{"compound": "orthorhombic PaAgKTe3", "space_group": "Cmcm", "method": "r2SCAN+rVV10", "ΔEf [eV per atom]": -1.0}
{"compound": "monoclinic Hf2GeSi", "space_group": "P2_1/m", "method": "DFT (r2SCAN)", "ΔEf [eV per atom]": -0.8}
{"compound": "triclinic C26H18Mn4N20O10", "space_group": "P-1", "method": "r2SCAN+rVV10", "ΔEf [eV per atom]": -0.2}
{"compound": "orthorhombic Rb4AtBr3", "space_group": "Cmmm", "method": "r2SCAN+rVV10", "ΔEf [eV per atom]": -1.9}
{"compound": "cubic GaIrRhSc", "space_group": "F-43m", "method": "DFT (r2SCAN)", "ΔEf [eV per atom]": -1.0}
{"compound": "hexagonal Ga3Au2PtMg3", "space_group": "P-62m", "method": "DFT (r2SCAN)", "ΔEf [eV per atom]": -0.6}
{"compound": "cubic AlCa3O", "space_group": "Pm-3m", "method": "DFT (r2SCAN)", "ΔEf [eV per atom]": -1.4}
{"compound": "orthorhombic InCa", "space_group": "Cmmm", "method": "DFT (r2SCAN)", "ΔEf [eV per atom]": -0.6}
{"compound": "tetragonal Be4Pt5Ti", "space_group": "P4/mmm", "method": "DFT (r2SCAN)", "ΔEf [eV per atom]": -0.8}
{"compound": "monoclinic La5As2O10Cl", "space_group": "C2/m", "method": "DFT (r2SCAN)", "ΔEf [eV per atom]": -3.1}
{"compound": "Rb2NaTlP2", "space_group": "Ibam", "method": "r2SCAN+rVV10", "ΔEf [eV per atom]": -0.4}
{"compound": "orthorhombic Cu11P3", "space_group": "Amm2", "method": "DFT (r2SCAN)", "ΔEf [eV per atom]": 0.0}
{"compound": "Cs4H2S", "space_group": "I-42d", "method": "r2SCAN+rVV10", "ΔEf [eV per atom]": -0.7}
{"compound": "Ag4ZrF10", "space_group": "I4/m", "method": "DFT (r2SCAN)", "ΔEf [eV per atom]": -2.2}
{"compound": "monoclinic AlY2Ge6", "space_group": "C2/m", "method": "DFT (r2SCAN)", "ΔEf [eV per atom]": -0.4}
{"compound": "monoclinic Ti4BBi", "space_group": "P2_1/m", "method": "DFT (r2SCAN)", "ΔEf [eV per atom]": -0.3}
{"compound": "monoclinic SiP2O7 (silicon pyrophosphate)", "space_group": "P2_1/c", "method": "DFT (r2SCAN)", "ΔEf [eV per atom]": -2.4}
{"compound": "tetragonal Pd2Ni5Cr", "space_group": "I4/mmm", "method": "DFT (r2SCAN)", "ΔEf [eV per atom]": 0.1}
{"compound": "tetragonal Sn3Fe2", "space_group": "P-4c2", "method": "DFT (r2SCAN)", "ΔEf [eV per atom]": 0.3}
{"compound": "Cs4Pa3PuS12", "space_group": "Im-3m", "method": "r2SCAN+rVV10", "ΔEf [eV per atom]": -1.7}
{"compound": "CaGe3Br8", "space_group": "R-3m", "method": "r2SCAN+rVV10", "ΔEf [eV per atom]": -1.0}
{"compound": "monoclinic Au2NiSc8", "space_group": "C2/m", "method": "DFT (r2SCAN)", "ΔEf [eV per atom]": -0.5}
{"compound": "monoclinic Ca5Sr3Ba2", "space_group": "C2/c", "method": "DFT (r2SCAN)", "ΔEf [eV per atom]": 0.0}
{"compound": "Na2ZnSn2S6", "space_group": "Fdd2", "method": "r2SCAN+rVV10", "ΔEf [eV per atom]": -0.8}